{"compound": "CrN (chromium nitride)", "space_group": "I4/mmm, no. 139", "system": "-3% uniaxial strain parallel to [100]", "method": "DFT-r2SCAN", "density of states within about 0.4 eV of the Fermi energy [states/eV per atom]": 0.111, "maximum site-projected spin moment [μ_B]": 2.510, "elastic strain energy [meV/atom]": 13.82, "uniaxial stress (+ tensile, − compressive) [GPa]": -15.82, "expt.": "unstrained CrN (orthorhombic, Pnma): ordered moment = 2.4 μB (for Cr)"}